With r2SCAN, we obtain for YAg5Zn2 in Immm a mean Bader basin volume V$_{Bader}$ of Y of 17.5 Å³, a mean Bader basin volume V$_{Bader}$ of Ag of 20.1 Å³ and a mean Bader basin volume V$_{Bader}$ of Zn of 15.9 Å³. Calculations on orthorhombic intermetallic Zr$_{2}$RhZn in Amm2, #38 with r2SCAN yield a mean Bader basin volume V$_{Bader}$ of Zr of 15.3 Å³, a mean Bader basin volume V$_{Bader}$ of Rh of 23.8 Å³ and a mean Bader basin volume V$_{Bader}$ of Zn of 19.6 Å³.